Calculated properties

Ac2TeSe2 (P-3m1) by r2SCAN+rVV10 → electron effective mass m* 0.46 mₑ
Rb2ZnBr4 (P21/c) by r2SCAN+rVV10 → electron effective mass m* 0.38 mₑ
PtSnS4 (C2/m) by r2SCAN+rVV10 → electron effective mass m* 0.71 mₑ
SrAgPuS3 (Cmcm) by DFT (r2SCAN) → electron effective mass m* 11.00 mₑ